| Compound | Space group | Method | Remark | Softest optical mode frequency at q = 0 (negative if unstable) [cm^-1] |
|---|---|---|---|---|
| tetragonal TaAu₃Te₄ | P4̄2m | MACE-MPA-0 (machine-learned potential) | doubtful: it relaxed to a cell whose proportions differ from the given one's by over 8% | -25.46 |
| C10H8Cl2F2N2Pt | P-1 | PET-OMAD-S+D3(BJ) (machine-learned potential) | - | 64.04 |
| monoclinic V₃NbO₈ | P2/m | PET-OMat-S (machine-learned potential) | - | -98.46 |
| K2CaCl4 | I4/mmm | GGA-PBEsol | - | -43.20 |
| Zr4AgIn3 | P4/mmm | GGA-PBEsol | - | 57.05 |
| monoclinic PdNiGe₂ | P2₁/m | PET-OMat-S (machine-learned potential) | - | 90.59 |
| trigonal Fr₃HCl₂ | P3̄m1 | HSEsol | - | 27.92 |
| monoclinic Pt₄Zr₄SiGe₃ | Pm | GGA-PBEsol | - | 70.29 |